Calculated properties

1. rhombohedral Ti₈PbSi₃N₄ [R3̄m]: DFT-PBEsol (remark: doubtful: the cell and its end members may not have kept one structure) Ti₂PbN–Ti₂SiN mixing energy (R3̄m endmembers as reference) 33.78 meV per atom